amorphous In-Ga oxide (In:Ga = 3:1), O atom (bonded to 4 In; 3.18 Å from the defect) at an O vacancy (charge +2; the missing O was bonded to 2 In and 1 Ga; nearest metals Ga at 2.0 Å, In at 2.5 Å, In at 3.0 Å, In at 3.2 Å and Ga at 3.4 Å); DFT-r2SCAN (remark: not checked against measurements; a learned potential made the glass; includes a lasting rearrangement of the glass; without the cell's charged background, about 0.2 eV higher per unit of positive charge; with the core hole its sign may differ); ΔE_B(O 1s, initial state) with respect to the pristine-film O average: 0.07 eV; initial-state contribution to the O 1s binding energy shift, referenced to the same atom with no defect present: -0.06 eV
amorphous InGaZnO_x (In/Ga/Zn molar ratio 1/2/1), O atom (bonded to 3 Ga; 3.70 Å from the defect) at an O vacancy (charge 0; the missing O was bonded to 1 In, 1 Ga and 1 Zn; nearest metals Ga at 1.6 Å, Zn at 1.8 Å, In at 2.5 Å, Zn at 3.2 Å and Ga at 3.3 Å); DFT-r2SCAN (remark: not checked against measurements; a learned potential made the glass; with the core hole its sign may differ); ΔE_B(O 1s, initial state) with respect to the pristine-film O average: 0.41 eV; initial-state contribution to the O 1s binding energy shift, referenced to the same atom with no defect present: -0.02 eV
amorphous In-Zn-O with In:Zn = 5:1, O atom (bonded to 2 In and 2 Zn; 3.72 Å from the defect) at an O vacancy holding two H (charge +2; as one H on metal and a hydroxyl; the missing O was bonded to 3 In; nearest metals In at 2.0 Å, In at 2.1 Å, In at 2.3 Å, Zn at 3.4 Å and In at 3.6 Å); DFT-r2SCAN (remark: not checked against measurements; a learned potential made the glass; without the cell's charged background, about 0.2 eV higher per unit of positive charge; with the core hole its sign may differ); ΔE_B(O 1s, initial state) with respect to the pristine-film O average: -0.23 eV; initial-state contribution to the O 1s binding energy shift, referenced to the same atom with no defect present: 0.24 eV
amorphous In-Zn-O with In:Zn = 1:5, O atom (bonded to 1 In and 3 Zn; 3.01 Å from the defect) at an O vacancy holding two H (charge +2; as one H on metal and a hydroxyl; the missing O was bonded to 2 In and 2 Zn; nearest metals Zn at 1.9 Å, Zn at 1.9 Å, In at 2.6 Å, In at 2.9 Å and Zn at 3.3 Å); DFT-r2SCAN (remark: not checked against measurements; a learned potential made the glass; without the cell's charged background, about 0.2 eV higher per unit of positive charge; with the core hole its sign may differ); ΔE_B(O 1s, initial state) with respect to the pristine-film O average: 0.39 eV; initial-state contribution to the O 1s binding energy shift, referenced to the same atom with no defect present: -0.18 eV
amorphous-phase Ga2O3, O atom (bonded to 3 Ga; 2.67 Å from the defect) at an O vacancy holding one H (charge +1; as H on metal; the missing O was bonded to 3 Ga; nearest metals Ga at 2.0 Å, Ga at 2.0 Å, Ga at 2.2 Å, Ga at 3.1 Å and Ga at 3.3 Å); DFT-r2SCAN (remark: not checked against measurements; a learned potential made the glass; without the cell's charged background, about 0.2 eV higher per unit of positive charge; with the core hole its sign may differ); ΔE_B(O 1s, initial state) with respect to the pristine-film O average: 0.56 eV; initial-state contribution to the O 1s binding energy shift, referenced to the same atom with no defect present: 0.10 eV
amorphous In-Zn-O with In:Zn = 2:1, O atom (of a hydroxyl; neighbours Zn at 2.05 Å (which has 5 O), In at 2.20 Å (6 O); H at 0.969 Å; 0.97 Å from the defect) at interstitial H (charge +1; as a hydroxyl; nearest metals Zn at 2.4 Å, In at 2.6 Å, In at 2.8 Å, In at 2.8 Å and In at 3.4 Å); DFT-r2SCAN (remark: not checked against measurements; a learned potential made the glass; includes a lasting rearrangement of the glass; without the cell's charged background, about 0.2 eV higher per unit of positive charge; with the core hole its sign may differ); ΔE_B(O 1s, initial state) with respect to the pristine-film O average: 0.62 eV; initial-state contribution to the O 1s binding energy shift, referenced to the same atom with no defect present: 0.73 eV
amorphous In-Ga-Zn oxide (In:Ga:Zn = 1:4:1), O atom (bonded to 2 In and 1 Ga; 3.67 Å from the defect) at interstitial H (charge +1; as a hydroxyl; nearest metals Zn at 2.4 Å, In at 2.7 Å, In at 2.8 Å, Zn at 2.9 Å and Ga at 3.2 Å); DFT-r2SCAN (remark: not checked against measurements; a learned potential made the glass; without the cell's charged background, about 0.2 eV higher per unit of positive charge; with the core hole its sign may differ); ΔE_B(O 1s, initial state) with respect to the pristine-film O average: -0.48 eV; initial-state contribution to the O 1s binding energy shift, referenced to the same atom with no defect present: 0.11 eV
amorphous InGaZnO_x (In/Ga/Zn molar ratio 3/2/1), O atom (bonded to 3 In; 3.71 Å from the defect) at an O vacancy holding one H (charge -1; as H on metal; the missing O was bonded to 1 In, 1 Ga and 2 Zn; nearest metals Ga at 1.8 Å, Zn at 1.8 Å, In at 2.4 Å, Zn at 2.4 Å and Ga at 2.6 Å); DFT-r2SCAN (remark: not checked against measurements; a learned potential made the glass; it may ionize in a larger cell; metals trap two of the electrons, and in HSE06 such forms are almost never as stable as charge +1; without the cell's charged background, about 0.2 eV higher per unit of positive charge; with the core hole its sign may differ); ΔE_B(O 1s, initial state) with respect to the pristine-film O average: -0.04 eV; initial-state contribution to the O 1s binding energy shift, referenced to the same atom with no defect present: 0.02 eV
amorphous Ga-Zn oxide (Ga:Zn = 1:2), O atom (bonded to 1 Ga and 3 Zn; 3.80 Å from the defect) at interstitial H (charge -1; as a hydroxyl; nearest metals Zn at 2.3 Å, Zn at 2.4 Å, Zn at 2.4 Å, Zn at 2.7 Å and Ga at 2.9 Å); DFT-r2SCAN (remark: not checked against measurements; a learned potential made the glass; it may ionize in a larger cell; metals trap two of the electrons, and in HSE06 such forms are almost never as stable as charge +1; includes a lasting rearrangement of the glass; without the cell's charged background, about 0.2 eV higher per unit of positive charge; with the core hole its sign may differ); ΔE_B(O 1s, initial state) with respect to the pristine-film O average: -0.13 eV; initial-state contribution to the O 1s binding energy shift, referenced to the same atom with no defect present: -0.17 eV
amorphous InGaZnO_x (In/Ga/Zn molar ratio 1/1/2), O atom (bonded to 1 Ga and 2 Zn; 2.95 Å from the defect) at an O vacancy with one H 3.1 Å away (charge -1; as H on metal; the missing O was bonded to 2 Ga and 1 Zn; the metals nearest to the vacant site are In at 1.8 Å, Zn at 2.1 Å, Ga at 2.7 Å, In at 3.0 Å and Ga at 3.1 Å); DFT-r2SCAN (remark: not checked against measurements; a learned potential made the glass; it may ionize in a larger cell; metals trap two of the electrons, and in HSE06 such forms are almost never as stable as charge +1; without the cell's charged background, about 0.2 eV higher per unit of positive charge; with the core hole its sign may differ); ΔE_B(O 1s, initial state) with respect to the pristine-film O average: -0.07 eV; initial-state contribution to the O 1s binding energy shift, referenced to the same atom with no defect present: 0.01 eV
amorphous In-Ga-O with In:Ga = 1:2, O atom (bonded to 3 Ga; 3.30 Å from the defect) at interstitial H (charge -1; as H on metal; nearest metals Ga at 1.5 Å, Ga at 2.8 Å, Ga at 3.0 Å, Ga at 3.3 Å and In at 3.4 Å); DFT-r2SCAN (remark: not checked against measurements; a learned potential made the glass; usually not the lowest form at this charge; without the cell's charged background, about 0.2 eV higher per unit of positive charge; with the core hole its sign may differ); ΔE_B(O 1s, initial state) with respect to the pristine-film O average: 0.21 eV; initial-state contribution to the O 1s binding energy shift, referenced to the same atom with no defect present: 0.02 eV
amorphous Ga-Zn-O with Ga:Zn = 2:1, O atom (bonded to 3 Ga; 3.04 Å from the defect) at an O vacancy holding two H (charge +2; as one H on metal and a hydroxyl; the missing O was bonded to 2 Ga and 1 Zn; nearest metals Ga at 1.7 Å, Zn at 2.0 Å, Ga at 2.5 Å, Zn at 2.9 Å and Ga at 3.1 Å); DFT-r2SCAN (remark: not checked against measurements; a learned potential made the glass; includes a lasting rearrangement of the glass; without the cell's charged background, about 0.2 eV higher per unit of positive charge; with the core hole its sign may differ); ΔE_B(O 1s, initial state) with respect to the pristine-film O average: 0.42 eV; initial-state contribution to the O 1s binding energy shift, referenced to the same atom with no defect present: 0.27 eV
amorphous InGaZnO_x (In/Ga/Zn molar ratio 5/1/3), O atom (bonded to 2 In and 2 Ga; to 1 In and 2 Ga without the defect; 3.77 Å from the defect) at an O vacancy holding two H (charge 0; as two H on metals; the missing O was bonded to 2 In and 2 Zn; nearest metals In at 2.1 Å, Zn at 2.3 Å, In at 2.4 Å, Zn at 2.6 Å and Zn at 3.7 Å); DFT-r2SCAN (remark: not checked against measurements; a learned potential made the glass; with the core hole its sign may differ); ΔE_B(O 1s, initial state) with respect to the pristine-film O average: -0.01 eV; initial-state contribution to the O 1s binding energy shift, referenced to the same atom with no defect present: 0.25 eV
amorphous In-Zn oxide (In:Zn = 1:2), O atom (bonded to 1 In and 3 Zn; 3.83 Å from the defect) at an O vacancy holding one H (charge +1; as H on metal; the missing O was bonded to 4 Zn; nearest metals Zn at 1.8 Å, Zn at 1.8 Å, Zn at 2.0 Å, Zn at 2.4 Å and Zn at 3.1 Å); DFT-r2SCAN (remark: not checked against measurements; a learned potential made the glass; without the cell's charged background, about 0.2 eV higher per unit of positive charge; with the core hole its sign may differ); ΔE_B(O 1s, initial state) with respect to the pristine-film O average: 0.16 eV; initial-state contribution to the O 1s binding energy shift, referenced to the same atom with no defect present: 0.28 eV
amorphous InGaZnO_x (In/Ga/Zn molar ratio 5/1/6), O atom (bonded to 1 In and 2 Zn; 2.74 Å from the defect) at an O vacancy holding one H (charge -1; as H on metal; the missing O was bonded to 4 In; nearest metals In at 1.5 Å, In at 2.1 Å, In at 2.2 Å, In at 2.5 Å and Zn at 3.7 Å); DFT-r2SCAN (remark: not checked against measurements; a learned potential made the glass; it may ionize in a larger cell; metals trap two of the electrons, and in HSE06 such forms are almost never as stable as charge +1; without the cell's charged background, about 0.2 eV higher per unit of positive charge; with the core hole its sign may differ); ΔE_B(O 1s, initial state) with respect to the pristine-film O average: -0.35 eV; initial-state contribution to the O 1s binding energy shift, referenced to the same atom with no defect present: 0.31 eV
amorphous InGaZnO_x (In/Ga/Zn molar ratio 3/1/1), O atom (bonded to 1 In and 2 Ga; 2.80 Å from the defect) at interstitial H (charge +1; as a hydroxyl; nearest metals In at 2.5 Å, Ga at 2.6 Å, In at 2.7 Å, In at 2.7 Å and In at 2.7 Å); DFT-r2SCAN (remark: not checked against measurements; a learned potential made the glass; without the cell's charged background, about 0.2 eV higher per unit of positive charge; with the core hole its sign may differ); ΔE_B(O 1s, initial state) with respect to the pristine-film O average: 0.32 eV; initial-state contribution to the O 1s binding energy shift, referenced to the same atom with no defect present: 0.07 eV
amorphous InGaZnO_x (In/Ga/Zn molar ratio 10/1/1), O atom (bonded to 4 In; 3.94 Å from the defect) at interstitial H (charge -1; as H on metal; nearest metals In at 1.8 Å, In at 2.6 Å, In at 2.9 Å, In at 3.0 Å and In at 3.1 Å); DFT-r2SCAN (remark: not checked against measurements; a learned potential made the glass; the structure isn't a minimum in HSE06; usually not the lowest form at this charge; without the cell's charged background, about 0.2 eV higher per unit of positive charge; with the core hole its sign may differ); ΔE_B(O 1s, initial state) with respect to the pristine-film O average: 0.07 eV; initial-state contribution to the O 1s binding energy shift, referenced to the same atom with no defect present: -0.03 eV
amorphous In-Ga-O with In:Ga = 2:1, O atom (bonded to 2 In and 1 Ga; 3.07 Å from the defect) at an O vacancy (charge +2; the missing O was bonded to 4 In; nearest metals In at 2.3 Å, In at 2.4 Å, In at 2.5 Å, In at 2.8 Å and In at 3.0 Å); DFT-r2SCAN (remark: not checked against measurements; a learned potential made the glass; without the cell's charged background, about 0.2 eV higher per unit of positive charge; with the core hole its sign may differ); ΔE_B(O 1s, initial state) with respect to the pristine-film O average: -0.04 eV; initial-state contribution to the O 1s binding energy shift, referenced to the same atom with no defect present: 0.42 eV
underdense amorphous InGaZnO4 of density 5.53 g/cm³, O atom (bonded to 3 In and 1 Ga; 3.61 Å from the defect) at an O vacancy with one H 2.5 Å away (charge -1; as H on metal; the missing O was bonded to 4 In; the metals nearest to the vacant site are In at 1.9 Å, In at 2.0 Å, In at 2.5 Å, In at 2.7 Å and Ga at 3.6 Å); DFT-r2SCAN (remark: not checked against measurements; a learned potential made the glass; metals trap two of the electrons, and in HSE06 such forms are almost never as stable as charge +1; includes a lasting rearrangement of the glass; without the cell's charged background, about 0.2 eV higher per unit of positive charge; with the core hole its sign may differ); ΔE_B(O 1s, initial state) with respect to the pristine-film O average: 0.06 eV; initial-state contribution to the O 1s binding energy shift, referenced to the same atom with no defect present: -0.57 eV
amorphous InGaZnO_x (In/Ga/Zn molar ratio 1/3/6), O atom (bonded to 2 In, 1 Ga and 1 Zn; 3.85 Å from the defect) at interstitial H (charge -1; as H on metal; nearest metals Zn at 1.6 Å, Zn at 1.8 Å, Ga at 2.5 Å, Zn at 3.1 Å and In at 3.2 Å); DFT-r2SCAN (remark: not checked against measurements; a learned potential made the glass; usually not the lowest form at this charge; without the cell's charged background, about 0.2 eV higher per unit of positive charge; with the core hole its sign may differ); ΔE_B(O 1s, initial state) with respect to the pristine-film O average: 0.02 eV; initial-state contribution to the O 1s binding energy shift, referenced to the same atom with no defect present: 0.06 eV
amorphous InGaZnO_x (In/Ga/Zn molar ratio 1/3/2), O atom (bonded to 2 In, 1 Ga and 1 Zn; to 2 In and 1 Ga without the defect; 3.34 Å from the defect) at an O vacancy (charge 0; the missing O was bonded to 1 In and 2 Ga; nearest metals Ga at 1.6 Å, Ga at 1.8 Å, In at 2.5 Å, Ga at 3.0 Å and Zn at 3.2 Å); DFT-r2SCAN (remark: not checked against measurements; a learned potential made the glass; with the core hole its sign may differ); ΔE_B(O 1s, initial state) with respect to the pristine-film O average: -0.02 eV; initial-state contribution to the O 1s binding energy shift, referenced to the same atom with no defect present: 0.17 eV